{"compound": "free-standing (110) slab of tetragonal (P42/nmc) ZrO2 with 6 cation layers", "system": "Miller indices referred to a 3.6 × 3.6 × 5.2 Å cell, under +3% biaxial strain, clean surfaces, symmetry-constrained", "method": "PBEsol in Quantum ESPRESSO on r²SCAN+rVV10 geometries", "remark": "not checked against measurements; keeps its phase only while its symmetry is held", "surface energy (mean of both faces, relative to the equally strained crystal) [J/m2]": 2.01}
{"compound": "hydroxyl-terminated alpha-Al2O3 (0001) (15.3 bridging OH per nm²) at a HCl coverage of 4.4 per nm²", "system": "1.37 nm² supercell", "method": "RPBE//r²SCAN+rVV10", "modification-induced vacuum level shift, measured against the potential deep inside the slab [eV]": 2.94}
{"compound": "Cl atom loss from gaseous TaFCl4 to form TaFCl3", "method": "r²SCAN-D4//ωB97X-D3(BJ)", "remark": "not checked against measurements", "BDE at 0 K [eV]": 3.98}
{"compound": "one Ni atom on free-standing pristine monolayer 1H-WSe2, at 6% biaxial tension", "method": "HSE06+rVV10 on r²SCAN+rVV10 geometries", "remark": "not checked against measurements", "penetration barrier through the sheet from the landing site [eV]": 0.79}
{"compound": "gas-phase dissociative ionization e⁻ + YMe → Y + CH3⁺ + 2 e⁻", "method": "PBE0-D3(BJ)//ωB97X-D3(BJ)", "remark": "not checked against measurements; an atom's spin-orbit lowering may be too small", "thermodynamic threshold energy at 0 K [eV]": 12.75}
{"compound": "amorphous SiO2 with 4.1 OH per nm²", "system": "reaction [C8H11O2Si]* + Ru(tmm)(CO)3 → [C8H11O2Si]Ru(tmm)(CO)2* + CO (Ru(tmm)(CO)3 = tricarbonyl(trimethylenemethane)ruthenium) at a full inhibitor layer of trimethoxy(phenyl)silane (bound by SiPh(OMe)3 + H* → SiC8H11O2* + CH4O; 2.1 per nm²), less one molecule per cell,, 1.45 nm² cell", "method": "r²SCAN+rVV10", "remark": "not checked against measurements; one patch of a glass that a learned potential made; the reference layer relaxed to a lower form; the separated products may be too high; the slab has a lower form", "reaction energy between isolated reactants and isolated products [eV]": 1.32}
{"compound": "TiAl", "space_group": "P4/mmm, No. 123", "system": "free-standing 3.05 nm thick (001) film, indices of the four-atom cell, 15 atomic layers, both faces Al-terminated, 300 K, current along [1-10], by projection on atomic spheres", "method": "r²SCAN", "relative surface-state contribution to the ballistic conductance (states with over 75% weight within 5 Å of the surface) [%]": 5}
{"compound": "amorphous indium gallium zinc oxide with an atomic ratio of In:Ga:Zn = 4:2:3", "system": "In atom (bonded to 4 O; to 5 O without the defect; 3.24 Å from the defect) at an O vacancy holding two H (charge +2; as one H on metal and a hydroxyl; the missing O was bonded to 1 In, 1 Ga and 2 Zn; nearest metals Ga at 1.8 Å, Zn at 2.1 Å, In at 2.5 Å, Zn at 2.9 Å and Zn at 3.5 Å)", "method": "r²SCAN", "remark": "not checked against measurements; a learned potential made the glass; without the cell's charged background, about 0.2 eV higher per unit of positive charge; with the core hole its sign may differ", "In 1s BE shift (initial state only) vs. mean In BE of the defect-free film [eV]": 0.19, "initial-state chemical shift of the In 1s XPS binding energy from the same atom's defect-free value [eV]": 0.07}
{"compound": "C + Sc system (two neutral atoms in free space)", "system": "lowest unrestricted SCF solution located", "method": "scalar-relativistic r²SCAN", "⟨S^2⟩ at 0.1 Å separation": 3.75, "⟨S^2⟩ at 0.125 Å separation": 3.75, "⟨S^2⟩ at 0.15 Å separation": 1.49, "⟨S^2⟩ at 0.2 Å separation": 3.75, "⟨S^2⟩ at 0.25 Å separation": 0.75, "⟨S^2⟩ at 0.3 Å separation": 0.75}
{"compound": "the asymmetric 50.1° grain boundary (2 -3 0)/(-2 8 -7) (Σ39) in fluorite NiSi2", "method": "r²SCAN", "remark": "a lower structure may exist; may depend on the cell's size", "area-normalized excess volume [angstrom]": 0.43, "minimum Si-Si distance [angstrom]": 2.33, "nearest-neighbor Si-Ni distance (shortest) [angstrom]": 2.17, "minimum Ni-Ni distance [angstrom]": 2.41}
{"compound": "SrTl", "space_group": "Pm-3m, No. 221", "system": "r2SCAN-relaxed structure", "method": "LAK + Boltzmann transport with a constant mean free path", "remark": "not checked against measurements", "Δρ_⊥/ρ_0 (orbital, averaged over three axes, Bλ = 100 T·nm) [%]": 1.1, "Δρ_⊥/ρ_0 (orbital, averaged over three axes, Bλ = 1000 T·nm) [%]": 27, "orbital Δρ/ρ (B ∥ I, three-axis average, Bℓ = 100 T nm) [%]": 0.18, "orbital Δρ/ρ (B ∥ I, three-axis average, Bℓ = 1000 T nm) [%]": 3.1}
{"compound": "4-atom Au cluster on Ru(0001), with a full layer of H in fcc hollows", "system": "most stable structure located, not reacted with the substrate", "method": "RPBE", "remark": "the same calculation in r2SCAN+rVV10 missed its lab check; rests on an intact structure that is metastable against reacting with the surface", "−E_form per atom of the adsorbed cluster, relative to isolated adatoms (positive = stable) [eV]": 0.57, "adatom detachment energy (one atom, final state an isolated adatom) [eV]": 0.61, "fragmentation energy into adsorbed clusters of 2 and 2 atoms [eV]": 1.00}